| compound | space group | method | remark | formation energy per atom [eV per atom] |
|---|---|---|---|---|
| In2Al3As3Bi2 | Imm2 | GGA-PBEsol | - | -0.1 |
| VTi3C2N2 | R-3m | r²SCAN | - | -1.4 |
| Al5RuU | P4/mmm | HSE06 | not the ground state; doubtful: it includes the strain energy of another functional's geometry | -0.6 |
| Cr2TaC2 | R-3m | r²SCAN | - | -0.1 |
| Cd4MgS3Se2 | R3m | LDA | doubtful: it includes the strain energy of another functional's geometry | -0.8 |
| LiRb2NF6 | Fm-3m | GGA-PBEsol | - | -1.6 |
| SnMgLi2S4 | I-4 | r²SCAN | - | -1.2 |
| YGaGe | P63/mmc | PET-OMAD-S (machine-learned potential) | - | -0.7 |
| CuZnS2O8 | C2/m | r²SCAN | - | -1.4 |
| TiY3O6 | R3 | GGA-PBEsol | - | -3.4 |
| Cu4Co5 | I4/mmm | rSCAN | doubtful: it includes the strain energy of another functional's geometry | 0.1 |
| ZrBiLaBaO6 | R3 | HSE06 | - | -2.8 |